CoSi2 deposited on Si(111), with O segregated at the interface by r²SCAN with HSE06 band edges (remark: this method failed its lab check) => electron barrier height 0.46 eV, hole barrier height 0.66 eV
cubic CoAl(110) on hexagonal CaP(10-10) by r²SCAN+rVV10 => shortest interatomic distance across the interface 2.28 Å, dipole-induced potential shift at the interface 2.33 eV
Pt3Nb/amorphous Al2O3 gate stack by r²SCAN with HSE06 band edges (remark: a learned potential made the glass; doubtful) => hole barrier height 3.466 eV
α-Pt2Si(112) contact on orthorhombic Sb2S3(100) by r²SCAN+rVV10 with HSE06 band edges (remark: this method failed a lab check: a barrier's change between two metals on one substrate) => electron barrier height 0.65 eV, hole barrier height 1.14 eV